Ge(100)-(2×1), with one SH and one H on each dimer, and every SH on the same side of the row, recoil ejection of SH from the surface, SH recoiling as a unit along the outward normal, bound to the surface by 1 S–Ge bond, its S initially 0.23 Å below the uppermost atom, 1.28 nm² supercell at 0 K
functional: r²SCAN
interatomic distance in the S–Ge bond to the surface before momentum transfer: 2.27 Å
S-H bond length within the group (before the kick): 1.34 Å
total QTAIM charge of the group prior to recoil: -0.38 e
atoms-in-molecules (AIM) charge on the kicked S before the impulse: -0.37 e